Computed values

We ran r2SCAN on LiNaKAs [Pmn21, no. 31] and found that its formation energy is -0.57 eV per atom.

We ran r2SCAN on SnRh3Ge2 [P-62m, no. 189] and found that its formation energy is -0.48 eV per atom.

When Tb3Ge2ReO12 [I41/a, no. 88] (NM calculation) is calculated with r2SCAN, the formation energy is -2.73 eV per atom.

When CuSiB6 [Pbca, no. 61] (NM calculation) is calculated with HSE06, the formation energy is 0.00 eV per atom.

We ran r²SCAN+U on NiNd2O4 [P42/ncm, no. 138] and found that its formation energy is -2.97 eV per atom.

When Ga2TlRbTe3 [C2/m, no. 12] is calculated with r²SCAN+rVV10, the formation energy is -0.61 eV per atom.

We ran r2SCAN on WSb2O6 [P-1, no. 2] and found that its formation energy is -1.83 eV per atom.

When Cr2C [Pnnm, no. 58] (NM calculation) is calculated with r2SCAN, the formation energy is 0.06 eV per atom.

When CaHgTi2O6 [Cmcm] is calculated with r²SCANh, the formation energy is -2.80 eV per atom.

We ran r2SCAN on Zn2SrSb2 [P-3m1, no. 164] and found that its formation energy is -0.61 eV per atom.

We ran r2SCAN on W3TaO9F3 [R32, no. 155] and found that its formation energy is -2.58 eV per atom.

We ran r2SCAN on ZnGa2GeN4 [Pc] and found that its formation energy is -0.47 eV per atom.

We ran r2SCAN on ReWTi2N4 [P-6m2, no. 187] and found that its formation energy is -0.92 eV per atom.

We ran r²SCAN+rVV10 on AlGe2Si2As [Pmn21, no. 31] and found that its formation energy is -0.17 eV per atom.

When RbFeO2 [P41212] is calculated with r²SCAN+U, the formation energy is -1.77 eV per atom.

When Rh3Se4 [C2/m] is calculated with optB86b-vdW, the formation energy is -0.35 eV per atom.